Computed values

Compound; Theory; Remark; Result
amorphous Ge31Te36Se33; r2SCAN+rVV10; a learned potential made the glass; "density 4.847 g/cm^3; modulus of elasticity in tension 19.360 GPa; average coordination number 2.647; average bond distance 2.524 Å; formation energy -0.068 eV atom⁻¹"
Co51Fe31B18 glass; r2SCAN; a learned potential made the glass; "density 8.012 g/cm^3; average coordination number 12.335; average bond distance 2.445 Å; formation energy 0.011 eV atom⁻¹"
amorphous As20Te60S13Se7; r2SCAN+rVV10; a learned potential made the glass; density 5.11 g/cm^3
amorphous Ge13Si20Sb25Se42; r2SCAN+rVV10; a learned potential made the glass; "density 4.378 g/cm^3; modulus of elasticity in tension 22.046 GPa; average coordination number 2.940; average bond distance 2.501 Å; formation energy -0.145 eV atom⁻¹"